r²SCAN+rVV10 predicts that a surface Si atom (bonded to 3 N, and to O of the adsorbate; 2.4 Å below the adsorbate-free surface's top heavy atom) beside reacted W(CO)6 (inserted into a surface Si-N bond) on a-Si3N4 with 4.3 NH2/nm² and 4.3 NH/nm² (coverage 0.86 × 10¹⁴ cm⁻²) (remark: one small patch, and a learned potential made the glass; the surface is metastable, as it has a lower form; other products may be lower) has a smallest bond length d(Si–N) of 1.68 Å, a length of the longest silicon–nitrogen bond of 1.71 Å and a surface–adsorbate Si–O bond length of 1.69 Å.